First-principles data

NH$_2$⁻ + BCl(NH$_2$) fragmentation channel in DEA to gaseous BCl(NH$_2$)$_2$ | ωB97M-V//ωB97X-D3(BJ) (remark: not checked against measurements) | thermochemical threshold energy at 0 K: 4.92 eV
gas-phase electron-impact dissociative ionization e + Se(CF$_3$)$_2$ → Se(CF$_3$)⁺ + CF$_3$ + 2e | PBE0-D3(BJ)//ωB97X-D3(BJ) (remark: not checked against measurements) | thermochemical threshold energy at 0 K: 12.47 eV
dissociative (e,2e) ionization of gas-phase GaCl$_3$(C$_2$H$_4$) to C$_2$H$_4$⁺ and neutral GaCl$_3$ | B2GP-PLYP-D3(BJ)//ωB97X-D3(BJ) (remark: not checked against measurements) | thermochemical threshold energy at 0 K: 10.76 eV
gas-phase dissociative electron attachment e⁻ + GeH2Ph → GeHPh⁻ + H | PBE0-D3(BJ)//ωB97X-D3(BJ) (remark: not checked against measurements) | thermochemical threshold energy at 0 K: 1.11 eV
gas-phase dissociative ionization e⁻ + AlMe2(vinyl) → AlMe(vinyl) + CH3⁺ + 2 e⁻ | r²SCAN-D4//ωB97X-D3(BJ) (remark: not checked against measurements) | thermochemical threshold energy at 0 K: 13.43 eV
gas-phase DI channel e⁻ + SFCl → 2e⁻ + SF⁺ + Cl | r²SCAN-D4//ωB97X-D3(BJ) (remark: not checked against measurements) | thermochemical threshold energy at 0 K: 12.88 eV
the gas-phase dissociative electron attachment e⁻ + ZnH(hmds) → Zn(hmds)⁻ + H, hmds: bis(trimethylsilyl)amido | PBE0-D3(BJ)//ωB97X-D3(BJ) (remark: not checked against measurements) | thermochemical threshold energy at 0 K: 1.64 eV
the gas-phase dissociative ionization e⁻ + Ta(NtBu)(OH)2 → Ta(NtBu)(OH) + OH⁺ + 2 e⁻ | r²SCAN-D4//ωB97X-D3(BJ) (remark: not checked against measurements) | thermochemical threshold energy at 0 K: 18.55 eV
electron-attachment-induced fragmentation of vapor-phase ZrCl$_3$(NCO) into ZrCl$_2$(NCO)⁻ and neutral Cl | B2GP-PLYP-D3(BJ)//ωB97X-D3(BJ) (remark: not checked against measurements; a ground state's spin is unsure) | thermochemical threshold energy at 0 K: 3.64 eV
gas-phase ion-pair dissociation e⁻ + SbOBr$_2$ → SbOBr⁺ + Br⁻ + e⁻ | PBE0-D3(BJ)//ωB97X-D3(BJ) (remark: not checked against measurements) | thermochemical threshold energy at 0 K: 7.78 eV
gas-phase dissociative electron attachment e⁻ + ScCl2(NHMe) → ScCl2⁻ + NHMe | CCSD(T)//ωB97X-D3(BJ) (remark: not checked against measurements; spin-contaminated) | thermochemical threshold energy at 0 K: 2.73 eV
gas-phase dissociative ionization e⁻ + AlH2(nBu) → AlH(nBu)⁺ + H + 2 e⁻ | B2GP-PLYP-D3(BJ)//ωB97X-D3(BJ) (remark: not checked against measurements) | thermochemical threshold energy at 0 K: 9.46 eV
the gas-phase ion-pair formation e⁻ + Nb(NtBu)(NEt2)2 → Nb(NtBu)(NEt2)⁻ + NEt2⁺ (rearranged) + e⁻ | ωB97M-V//ωB97X-D3(BJ) (remark: not checked against measurements; a ground state's spin is unsure; spin-contaminated) | thermochemical threshold energy at 0 K: 8.24 eV
gas-phase dissociative electron attachment e⁻ + InMe(NEt2) → InMe + NEt2⁻ | r²SCAN-D4//ωB97X-D3(BJ) (remark: not checked against measurements) | thermochemical threshold energy at 0 K: 0.45 eV
gas-phase dissociative ionization e⁻ + GaMe(nPr) → Ga(nPr)⁺ + CH3 + 2 e⁻ | r²SCAN-D4//ωB97X-D3(BJ) (remark: not checked against measurements) | thermochemical threshold energy at 0 K: 8.63 eV
the gas-phase dissociative electron attachment e⁻ + NiF → Ni + F⁻ | ωB97M-V//ωB97X-D3(BJ) (remark: not checked against measurements) | thermochemical threshold energy at 0 K: 1.15 eV